TiP-type MoC | r2SCAN meta-GGA | Fermi-level density of states projected onto carbon p orbitals: 0.103 per eV per atom of any kind
RuLu2C2 (Pnma, orthorhombic) | DFT (PBE) | Fermi-level density of states projected onto carbon p orbitals: 0.168 per eV per atom of any kind